outward diffusion of S at the stepped Ir(211) surface, 1.4 S atoms/nm², from its most stable site 2.15 to 4.3 Å deep to that up to 2.15 Å deep / r²SCAN+rVV10 on rescaled rev-vdW-DF2 geometries (remark: not checked against measurements; metastable, as a structure with a displaced host atom lies over 1 eV lower; the saddle leads to a state with a displaced host atom; not the effective barrier, as the route passes a lower minimum that would trap the atom) / energy of the saddle point relative to the starting site (without zero-point energy) 0.13 eV
inward diffusion of O at the Si-terminated C49-TiSi2(021) surface, axes a < c < b, the most weakly bound atom of an adsorbed layer of 9.8 O atoms/nm² (8 per cell), with the others left on the surface, from its most stable site on the surface to that up to 2.37 Å deep / r²SCAN+rVV10 on rescaled rev-vdW-DF2 geometries (remark: not checked against measurements; the real surface would probably be partly covered by its own adatoms; the layer reconstructs the surface, and other reconstructions may be lower; the highest saddle may be that of a move along the surface; not the effective barrier, as the route passes a lower minimum that would trap the atom) / energy of the saddle point relative to the starting site (without zero-point energy) 0.94 eV
inward diffusive transport of O at the mixed Co–Si termination of CoSi2(110), 1.2 O atoms/nm², from its most stable site up to 2.15 Å deep to that 2.15 to 4.3 Å deep / r²SCAN+rVV10 on rescaled rev-vdW-DF2 geometries (remark: not checked against measurements; not the effective barrier, as the route passes a lower minimum that would trap the atom) / energy of the saddle point relative to the starting site (without zero-point energy) 0.75 eV
F out-diffusion at the N-terminated ε-TaN(10-11) surface, 1.2 F atoms/nm², from its most stable site up to 2.15 Å deep to that on the surface / r²SCAN+rVV10 on rescaled rev-vdW-DF2 geometries (remark: not checked against measurements; metastable, as a structure with a displaced host atom lies lower; the saddle leads to a state with a displaced host atom; not the effective barrier, as the route passes a lower minimum that would trap the atom) / energy of the saddle point relative to the starting site (without zero-point energy) 0.90 eV